Q: What does r2SCAN+U give for trigonal NiPtRhO6 (P-31c)?
A: The number of 2p electrons per oxygen atom in filled states is 4.8 and the E_F-referenced center of mass of the occupied O 2p partial DOS is -3.92 eV.